rhombohedral barium mercury manganese oxide Ba6HgMn4O15 (space group R32, No. 155) by r2SCAN+U -> crystal density 6.45 g cm⁻³, ΔE vs. competing phases 17 meV/atom
cubic scandium nickel arsenide ScNiAs (space group F-43m, No. 216) by r2SCAN -> crystal density 6.10 g cm⁻³, ΔE vs. competing phases 7 meV/atom, cohesive energy per atom 4.93 eV per atom
trigonal rubidium barium tin iodide Rb12BaSn5I12 (space group P3m1, No. 156) by r2SCAN -> crystal density 3.85 g cm⁻³, ΔE vs. competing phases 37 meV/atom, cohesive energy per atom 2.83 eV per atom, DOS at the Fermi level 0.08 per eV per atom
monoclinic thulium sulfide Tm3S4 (space group C2/m, No. 12) by r2SCAN+rVV10 -> crystal density 6.67 g cm⁻³, ΔE vs. competing phases -2 meV/atom, DOS at the Fermi level 0.23 per eV per atom